Simulation summary

## monoclinic ZrO2 (P21/c), C on O's site next to Sr on Zr's site, charge +2, on the O site with 3 Zr at 2.05 to 2.16 Å
r2SCAN results
net Bader charge of one oxygen atom located 3.1 Å from the centre of the defect: -1.35 e
net Bader charge of one oxygen atom located 3.2 Å from the centre of the defect: -1.31 e
net Bader charge of one oxygen atom located 3.4 Å from the center of the defect, for the lower-valued of 2 kinds of site there: -1.37 e
O QTAIM charge (single atom, 3.4 Å from the defect centre, higher-valued of 2 site types there): -1.28 e
net Bader charge of one zirconium atom located 3.4 Å from the centre of the defect: 2.62 e
average Bader charge of 2 Zr atoms 3.9 Å from the defect center: 2.62 e